Calculated properties

Task: estimate the harmonic transition-state theory on r2SCAN+rVV10//rev-vdW-DF2 result for the reaction Ru(chd)* → Ru* + chd* on Ru(10-15) (chd: 1,3-cyclohexadiene) (remark: the same calculation in rev-vdW-DF2 missed its lab check on barriers).
Answer: base-10 logarithm of the forward reaction rate constant in s⁻¹ at 200 °C 6.2, base-10 logarithm of the forward reaction rate constant in s⁻¹ at 300 °C 7.4, base-10 logarithm of the forward reaction rate constant in s⁻¹ at 400 °C 8.3 and 300 °C reverse rate constant per site at unit coverages, log10(k/s⁻¹) 7.8